Calculated properties

At the LDA level, ScRuZn5 [P4/mmm] (+1.2% biaxial strain in the (001) plane) shows a density of electronic states g(E) within roughly 0.2 eV on either side of the Fermi level of 0.617 states/eV per atom. At the r2SCAN level, Sr3Al2Ge2 [Immm] (-2.25% biaxial strain in the (100) plane, other dimensions held) shows a density of electronic states g(E) within roughly 0.2 eV on either side of the Fermi level of 0.266 states/eV per atom, an E$_{strained}$ − E$_{unstrained}$ of 10.69 meV per atom and an average in-plane normal stress (+ tensile, − compressive) of -2.696 GPa. At the LDA level, Pt2Si3 [P-3m1] (on the lattice of Pt2Al3) shows a density of electronic states g(E) within roughly 0.2 eV on either side of the Fermi level of 0.453 states/eV per atom. According to LDA, ScAgZn2 [Fm-3m] has a density of electronic states g(E) within roughly 0.2 eV on either side of the Fermi level of 0.369 states/eV per atom, a Fermi velocity averaged over the Fermi surface of 5.915 10⁵ m/s, an isotropic shear modulus μ (Hill approximation) of 47.55 GPa, a polycrystalline Young's modulus (Hill) of 125.5 GPa, an elastic tensor component C$_{11}$ of 137.5 GPa and an elastic tensor component C$_{12}$ of 105.1 GPa. According to r2SCAN+rVV10, orthorhombic Pb$_5$Ge$_2$Sn$_3$ [Imm2, orthorhombic] has a density of electronic states g(E) within roughly 0.2 eV on either side of the Fermi level of 0.192 states/eV per atom. At the LAK level, BaSrRhPb [R3m] (on the lattice of BaSrRhGe) shows a density of electronic states g(E) within roughly 0.2 eV on either side of the Fermi level of 0.736 states/eV per atom and a Fermi velocity averaged over the Fermi surface of 2.678 10⁵ m/s. At the PBEsol level, Ta2Nb3Ag [Cmmm] shows a density of electronic states g(E) within roughly 0.2 eV on either side of the Fermi level of 1.014 states/eV per atom, an isotropic shear modulus μ (Hill approximation) of 58.18 GPa, a polycrystalline Young's modulus (Hill) of 158.0 GPa, a Poisson's ratio (Hill) of 0.358, a polycrystalline longitudinal sound velocity of 4.699 km s⁻¹ and a polycrystalline transverse sound velocity of 2.212 km s⁻¹. According to PBEsol, tetragonal AgIn$_8$ intermetallic [I4/mmm, tetragonal] (at 4 GPa) has a density of electronic states g(E) within roughly 0.2 eV on either side of the Fermi level of 0.405 states/eV per atom. At the PBEsol level, tetragonal Y$_2$TaNbSn$_2$ intermetallic [P$\bar{4}$m2, tetragonal] shows a density of electronic states g(E) within roughly 0.2 eV on either side of the Fermi level of 1.037 states/eV per atom. At the LDA level, monoclinic Ba$_3$Ag$_3$AuIn$_2$ intermetallic [Cm, monoclinic] (-1% biaxial strain in the (100) plane) shows a density of electronic states g(E) within roughly 0.2 eV on either side of the Fermi level of 0.665 states/eV per atom. At the HSE06 level, tetragonal Ni$_3$Bi intermetallic [I4/mmm, tetragonal] (remark: doubtful: it relaxed to a cell whose proportions differ from the given one's by over 8%) shows a density of electronic states g(E) within roughly 0.2 eV on either side of the Fermi level of 0.507 states/eV per atom, a Fermi velocity averaged over the Fermi surface of 6.691 10⁵ m/s, an elastic tensor component C$_{11}$ of 206.0 GPa, an elastic tensor component C$_{12}$ of 105.0 GPa, an elastic tensor component C$_{13}$ of 163.9 GPa and an elastic tensor component C$_{33}$ of 162.3 GPa. According to WC, Mn2Ge [P63/mmc] has a density of electronic states g(E) within roughly 0.2 eV on either side of the Fermi level of 0.942 states/eV per atom, a DOS spin polarization near E$_F$ of -20.15 %, a highest spin magnetic moment among all atomic sites of 2.090 Bohr magnetons, a MAE (positive for easy axis) of 0.171 meV per atom, a magnetocrystalline anisotropy energy density (positive for an easy axis) of 2.240 MJ/m³ and an orbital moment of the most magnetic element of 0.038 Bohr magnetons. According to BEEF-vdW, WPt3 [P4/mmm] (on the lattice of WNi3) has a density of electronic states g(E) within roughly 0.2 eV on either side of the Fermi level of 0.571 states/eV per atom and a Fermi velocity averaged over the Fermi surface of 6.238 10⁵ m/s. According to LDA, rhombohedral IrCo$_2$NiAl$_4$ intermetallic [R$\bar{3}$m, rhombohedral] has a density of electronic states g(E) within roughly 0.2 eV on either side of the Fermi level of 0.619 states/eV per atom, a DOS spin polarization near E$_F$ of 2.01 % and a highest spin magnetic moment among all atomic sites of 0.301 Bohr magnetons. According to TM, rhombohedral Pb$_3$Hg$_2$S$_4$Te [R3m, rhombohedral] (at 2 GPa) has a density of electronic states g(E) within roughly 0.2 eV on either side of the Fermi level of 0.073 states/eV per atom. According to HSE06, tetragonal Cu$_5$Al$_2$ intermetallic [I4/mmm, tetragonal] (at 2.5 GPa) has a density of electronic states g(E) within roughly 0.2 eV on either side of the Fermi level of 0.207 states/eV per atom.